Computed values

With r²SCAN, we obtain for Mo3Fe2N (P4132) a field gradient Vzz (Mo) of 8.15 ×10²¹ V/m², a field gradient's asymmetry (Mo) of 0.16, a quadrupole coupling size (Mo) of 4.33 MHz, a highest NQR line (Mo) of 1.29 MHz, a field gradient Vzz (Fe) of 1.84 ×10²¹ V/m² and a field gradient's asymmetry (Fe) of 0.00.
With r2SCAN+rVV10, we obtain for C17H12N2O (P-1) a field gradient Vzz (O) of 16.4 ×10²¹ V/m², a field gradient's asymmetry (O) of 0.53, a quadrupole coupling size (O) of 10.1 MHz and a highest NQR line (O) of 2.90 MHz.
Calculations on CaMn3Ge2 (P63/mmc) with r²SCAN yield a states at the Fermi level per eV per atom of its element (Ca 3d) of 0.30, a states at the Fermi level per eV per atom of its element (Mn 3d) of 0.53, a states at the Fermi level per eV per atom of its element (Ge 4s) of 0.011 and a states at the Fermi level per eV per atom of its element (Ge 4p) of 0.23.
Calculations on CsTl2MnI8 (P2/m) with r²SCAN yield a mean spins with what they induce (Mn) of 4.66 μB.
With r²SCAN, we obtain for Sr2ScPt4Sn3 (P-4m2) a volume of 23.1 Å³ per atom.
With r²SCAN, we obtain for Lu2MoO6 (I41/acd) a quadrupole coupling size (Mo) of 6.82 MHz and a highest NQR line (Mo) of 2.05 MHz.
Calculations on Zr5TiIr6 (C2/m) with r²SCAN yield an interband ε2 (0.5 eV) of 56, an interband ε2 (0.75 eV) of 44, an interband ε2 (1 eV) of 29, an interband ε2 (1.25 eV) of 25, an interband ε2 (1.5 eV) of 24 and an interband ε2 (2 eV) of 23.
With r²SCAN, we obtain for Ba2Pt4CuGe3 (P-4m2) a mean Bader basin volume (Ba) of 23.4 Å³, a mean Bader basin volume (Pt) of 23.8 Å³, a mean Bader basin volume (Cu) of 13.9 Å³ and a mean Bader basin volume (Ge) of 16.6 Å³.